DFT results

Compound & Symmetry & Theory & Optical dielectric constant & Index of refraction & Optical anisotropy Δn & Reflectivity below the band gap & Optical polarizability [Å³ per formula unit] \\
\hline
MoBaN$_{3}$ & C2/m & HSE06 hybrid DFT & 8.94 & 2.99 & 1.247 & 0.249 & 14.5 \\